r²SCAN run on HfRh4Ga3 (P4/mmm, #123) finished: CIE L* = 74, a* = 0.00, b* = -4, chroma in the CIE L*a*b* colour space = 4
r2SCAN+rVV10 run on PbAm3I8 (P3m1, #156) finished: DOS effective mass m_d* of the conduction band = 0.57 m₀, conduction band effective density of states N_c at room temperature = 1.1e+19 per cm³, energy difference from the first conduction band to the next with the same spin = 0.75 eV, ΔE from CBM to opposite-spin CBM = 0.00 eV, hole eff. mass = 3.3 m₀, m_dh* = 3.3 m₀